Simulation summary

1T-TaSe₂, [112̄0] axis strained uniaxially by -1.6%; rVV10; lowest optical phonon at the zone centre (negative if imaginary): 139.4 cm⁻¹
MoN₂F₄ [P1̄]; HISS; computed band gap: 3.37 eV
ScBiO4 [Cmmm]; r2SCAN (remark: without LO-TO splitting); highest zone-center phonon: 688 cm-1
K₃NaMoWO₈ [P3m1], [112̄0] axis strained uniaxially by +1%; r2SCAN+D3(BJ)-ATM; computed smallest direct gap: 5.056 eV